First-principles data

Q: What does r2SCAN give for a (110)-oriented slab of RhCo (approximately 9 Å thick, {100} in cubic notation)?
A: The density of states within about 0.2 eV of the Fermi level is 0.881 states/eV per atom, the spin polarisation near the Fermi level is -57.12 % and the largest spin moment on one atom is 2.221 μB.

Q: What does r2SCAN-L give for Co substituting for Pt in NbPtSi (Pnma) (25% Co)?
A: The density of states within about 0.4 eV of the Fermi level is 0.565 states/eV per atom.

Q: What does r2SCAN give for a platinum dopant on an iridium site in Ba2IrO6 (P63mc) (1 out of 4)?
A: The lattice constant a is 5.727 Å, the lattice constant c is 9.299 Å, the mean distance from the doped site to its 6 nearest neighbours is 1.913 Å and the change in volume per atom is 0.180 %.

Task: estimate the r2SCAN result for CoOsF6 (R-3).
Answer: largest spin moment on one atom 2.710 μB

Q: What does r2SCAN give for a neutral sulfur antisite on the tellurium site in a sheet of ordered GaTe0.5S0.5 (32-atom supercell, referenced to the pure elements)?
A: The formation energy is -0.73 eV.

Q: What does PET-OMat-S (machine-learned potential) give for a (100) slab of ordered CuIn0.5Al0.5Te2 (I-4) (12.2 Å thick film)?
A: The surface energy is 0.48 J/m².

Task: estimate the LDA result for a (010) slab of Sc6GeSe2S3 (C2/m) (5.6 Å thick film).
Answer: work function 3.37 eV

Task: estimate the r2SCAN result for a silver dopant on an iron site in L12 FePd3 (1 out of 8).
Answer: density of states within about 0.4 eV of the Fermi level 0.695 states/eV per atom, spin polarisation near the Fermi level -37.51 % and largest spin moment on one atom 3.567 μB

Q: What does SCAN+rVV10 give for a (001) slab of CaNi4Si2 (P42/mnm) (5.4 Å thick film) (remark: doubtful: it includes the strain energy of another functional's geometry)?
A: The surface energy is 2.11 J/m².

Q: What does HSE06 give for Pd4Ag3 (Immm)?
A: The computed band gap is 0.00 eV.

Q: What does HSE06 give for a (10-10) slab of AuPd2InSn2 (P-3m1) (11.9 Å thick film)?
A: The work function is 4.41 eV.

In experiments on HfB2 (P6/mmm), the work function is 3.85 eV.
Task: estimate the optB88-vdW result for a (10-11) slab of AlB2-type HfB2 (19.2 Å thick film).
Answer: work function 4.67 eV

Task: estimate the HSE06 result for a neutral Te vacancy in Sc6CuTe2 (P-62m) (27-atom cell, from the pure elements) (remark: doubtful: it includes the strain energy of another functional's geometry).
Answer: formation energy 4.47 eV

Q: What does r2SCAN give for a platinum dopant on a silver site in Ag2BiAlS4 (Pmn21) (1 out of 8)?
A: The change in volume per atom is -2.840 %.

Task: estimate the HSE06 result for FeCo4Ni8 (C2/m).
Answer: net magnetic moment 1.31 μB per atom

Q: What does HSE06 give for a neutral phosphorus-site vacancy in a sheet of ZrP2O6F2 (supercell of 33 atoms)?
A: The ionization potential is 7.54 eV.